Task: estimate the optB88-vdW result for HfZrTiSSe$_{5}$ (space group P1).
Answer: energy of mixing ΔE$_{mix}$ (reference states: Hf$_{2}$ZrSSe$_{5}$ and ZrTi$_{2}$SSe$_{5}$, both in space group Cm) 6.048 meV per atom